Calculated properties

| Crystal | Space group | System | Theory | Calculated band gap [eV] |
|---|---|---|---|---|
| PtNi2Cu5 | #139 | (100) slab, film 7.2 angstroms in thickness | DFT (LDA) | 0.00 |
| TiPdCuIn | F-43m | - | TASK | 0.00 |